Formula, Case, Theory, Remark, Relative energy (rutile = 0) [meV per formula unit]
Al-substituted anatase TiO2 with 2 Al on the Ti sublattice and 1 vacancy on the O sublattice per 16 f.u., "one quasi-random cell, stress-free", LDA, the same calculation in r2SCAN+rVV10 missed its lab check; these methods wrongly put other TiO2 phases below rutile, 14.6